Task: estimate the DFT-r2SCAN result for an O atom (neighbours Ga at 1.81 Å (which has 4 O), Zn at 1.90 Å (4 O), Zn at 1.93 Å (4 O); 3.65 Å from the defect) at an O vacancy holding one H (charge 0; as H on metal; the missing O was bonded to 1 In, 2 Ga and 1 Zn; nearest metals Ga at 1.8 Å, In at 2.5 Å, Ga at 2.6 Å, Zn at 2.6 Å and Zn at 3.3 Å) in amorphous InGaZnO4 of low density (5.53 g/cm³) (remark: not checked against measurements; a learned potential made the glass; it may ionize in a larger cell; this form is never the stable one in HSE06).
Answer: isotropic ¹⁷O hyperfine constant a_iso -60.4 MHz, oxygen-17 principal hyperfine parameter A of smallest magnitude -50.5 MHz, ¹⁷O hyperfine tensor eigenvalue of second-largest magnitude -50.7 MHz and ¹⁷O hyperfine tensor eigenvalue of greatest magnitude -80.0 MHz